First-principles data

Calculations on trigonal beryllium silicon nitride (P3m1, no. 156) with mBJ yield a calculated bandgap of 4.20 eV.
With HSEsol, we obtain for tetragonal SrNiGa₆ (P4/mmm, no. 123) a calculated bandgap of 0.00 eV.